{"formula": "CuK5SbAs", "sg": "R3m, no. 160", "xc": "r2SCAN", "remark": "without LO-TO splitting", "highest phonon wavenumber at q = 0 (without LO–TO splitting) [cm-1]": 267}
{"formula": "Ba2LiO3", "sg": "Immm", "xc": "PBEsol", "K0 [GPa]": 70}
{"formula": "Ge3S2Se4", "sg": "P-3m1, no. 164", "xc": "rev-vdW-DF2", "electronic density of states near the Fermi level (within about 0.2 eV) [states/eV per atom]": 0.254}
{"formula": "V2Ag2MgBaO8", "sg": "P-3, no. 147", "case": "under uniaxial strain of +1.5% in the [1-100] direction", "xc": "HSE12s", "remark": "without LO-TO splitting", "highest phonon wavenumber at q = 0 (without LO–TO splitting) [cm-1]": 939}
{"formula": "AgAu2TeSe3I", "sg": "Cm", "case": "-1.5% uniaxial strain along [001]", "xc": "HSE06", "theoretical lowest direct band-gap energy E_dir [eV]": 1.480}
{"formula": "AgKCl2", "sg": "C2/m, no. 12", "xc": "HSE06", "theoretical band gap Eg [eV]": 5.01}
{"formula": "WTaRuNi", "sg": "Pmmm", "case": "on the lattice of WMoRuNi", "xc": "LDA", "net magnetization [Bohr magnetons per atom]": 0.00}
{"formula": "GaNb2Hf2", "sg": "I4/mmm, no. 139", "xc": "PBEsol", "K0 [GPa]": 142}
{"formula": "Ba2SrSO6", "sg": "Fm-3m", "xc": "LAK", "theoretical lowest direct band-gap energy E_dir [eV]": 4.552}
{"formula": "Cd2MgTe3", "sg": "Cmc21, no. 36", "xc": "DSH", "theoretical band gap Eg [eV]": 2.58}
{"formula": "HgRb2GeSe4", "sg": "I-42m, no. 121", "case": "under biaxial strain of -1.5% in the (100) plane, other dimensions fixed", "xc": "M06-SX", "theoretical band gap Eg [eV]": 2.74}
{"formula": "Ga5P2As3", "sg": "I-4m2, no. 119", "xc": "PBEsol", "cell volume per atom [Å^3/atom]": 21.6}
{"formula": "Al2BAs3", "sg": "I-4m2", "case": "+0.75% biaxial strain in the (001) plane", "xc": "PET-OMAD-S+D3(BJ) (machine-learned potential)", "κl,avg (300 K) [W/mK]": 37.98, "in-plane (⊥ c) lattice thermal conductivity at 300 K [W/mK]": 44.72, "directionally averaged lattice thermal conductivity at 300 K without isotope scattering [W/mK]": 38.35}
{"formula": "Mg3VO4", "sg": "P2/c", "xc": "WC", "largest single-site spin moment (m_max) [Bohr magnetons]": 1.970}
{"formula": "Nb6CN2", "sg": "P312", "xc": "LDA", "electronic density of states near the Fermi level (within about 0.2 eV) [states/eV per atom]": 0.332}
{"formula": "Ru2LaGe2", "sg": "I4/mmm, no. 139", "case": "same cell size and shape as LaCo2Ge2", "xc": "HSE06", "lowest q = 0 optical phonon frequency ν_opt (minus sign if imaginary) [cm-1]": 124.5}
{"formula": "Ba4SiGeO8", "sg": "Pmn21, no. 31", "case": "4 GPa", "xc": "PBEsol", "remark": "without LO-TO splitting", "highest phonon wavenumber at q = 0 (without LO–TO splitting) [cm-1]": 910}
{"formula": "TaNbCuNi", "sg": "P4mm", "xc": "AM05", "cell volume per atom [Å^3/atom]": 14.3}
{"formula": "tetra-auricupride (CuAu)", "case": "under uniaxial strain of -2.4% in the [001] direction", "xc": "revTPSS", "electronic density of states near the Fermi level (within about 0.2 eV) [states/eV per atom]": 0.296}
{"formula": "VTa2C", "sg": "P63/mmc, no. 194", "xc": "HSE06", "lowest q = 0 optical phonon frequency ν_opt (minus sign if imaginary) [cm-1]": -160.4}
{"formula": "NiCu3La6", "sg": "Amm2, no. 38", "case": "under uniaxial strain of +0.5% in the [010] direction", "xc": "HSE12s+SOC", "total energy per atom referenced to zero strain [meV atom⁻¹]": 0.095, "uniaxial stress (+ tensile, − compressive) [GPa]": 0.242}
{"formula": "VSrAsO6", "sg": "P312, no. 149", "xc": "BLYP", "theoretical lowest direct band-gap energy E_dir [eV]": 1.772}
{"formula": "Cu7Si", "sg": "Fm-3m, no. 225", "case": "under uniaxial strain of -0.5% in the [110] direction", "xc": "PET-OMAD-S (machine-learned potential)", "lowest q = 0 optical phonon frequency ν_opt (minus sign if imaginary) [cm-1]": 88.20}
{"formula": "HfTaSi2P2", "sg": "P4mm, no. 99", "case": "same cell size and shape as TaNbSi2P2", "xc": "BEEF-vdW", "theoretical band gap Eg [eV]": 0.00}
{"formula": "WV4C4", "sg": "I4/m, no. 87", "xc": "GFN1-xTB (tight binding)", "cell volume per atom [Å^3/atom]": 9.3}
{"formula": "Al10NbW", "sg": "P312, no. 149", "xc": "SG4", "ΔEf [eV/atom]": -0.19}
{"formula": "Ag4O3", "sg": "I41/amd, no. 141", "xc": "MACE-MPA-0 (machine-learned potential)", "cell volume per atom [Å^3/atom]": 16.9}
{"formula": "MoTiSi4", "sg": "P4/mmm, no. 123", "xc": "r2SCAN", "crystal density [g/cm3]": 5.189, "mean nearest-neighbour distance [angstrom]": 2.616, "unit cell dimension a [angstrom]": 3.187, "c-axis lattice parameter [angstrom]": 8.073, "average nearest-neighbor distance at the 10-coordinate Ti site [angstrom]": 2.668}
{"formula": "NiSe6IBr", "sg": "P1, no. 1", "xc": "rVV10", "direction-averaged hole mass mh (harmonic mean) [m0]": 1.167, "shear modulus (VRH average) [GPa]": 11.20, "VRH-averaged elastic modulus E [GPa]": 28.72, "maximum phonon frequency at Γ (simulation cell) [cm-1]": 274.6, "energy of mixing ΔE_mix (reference states: NiSe6Br2 and NiSe6I2, both in space group P-1) [meV atom⁻¹]": 2.530, "Poisson's ratio (Voigt–Reuss–Hill average)": 0.282}
{"formula": "Zr3STe5", "sg": "P3m1", "xc": "r2SCAN+rVV10", "remark": "without LO-TO splitting", "highest phonon wavenumber at q = 0 (without LO–TO splitting) [cm-1]": 277}
{"formula": "GaPt2CaSi", "sg": "I4mm, no. 107", "xc": "HSE06", "lowest q = 0 optical phonon frequency ν_opt (minus sign if imaginary) [cm-1]": 82.99}
{"formula": "rock-salt InN", "sg": "Fm-3m, no. 225", "expt.": "InN (wurtzite, P63mc): band gap = 0.7 eV (298 K, approximate)", "xc": "HSE06", "theoretical band gap Eg [eV]": 0.94}